Computed values

Crystal, Symmetry, Case, Method, Computed E_gap (HOMO-LUMO) [eV]
stannite copper cadmium tin sulfide, "I-42m, no. 121", "Cd-site Te (Te_Cd), site fraction 1/4", WC, 0.000
ZnCdGe2As4, "I-4, no. 82", "Ge-site Si (Si_Ge) (site 2 of 2), site fraction 1/8", BEEF-vdW, 0.082